compound  space group  case  theory  remark  result
Ca4Pt2FeNiN2  I4/mmm, #139  +1.6% isotropic strain within the (001) plane  hybrid DFT (HSE06)  doubtful  highest spin moment of any atom 2.744 μB
ScRhZn3Cd  R3m, #160  -  SCAN  doubtful: it includes the strain energy of another functional's geometry  enthalpy of formation -0.4 eV atom⁻¹
Li4AgAu3S4  C2/m, #12  -  DFT (PBEsol)  -  volume per atom 19 Å^3/atom
TlHTe  P-1, #2  -  r2SCAN+rVV10  -  theoretical electronic band gap 0.6 eV